compound, symmetry, functional, net spin moment [μB/atom]
TlMnP3O9, Pnma, DFT-r2SCAN, 0.00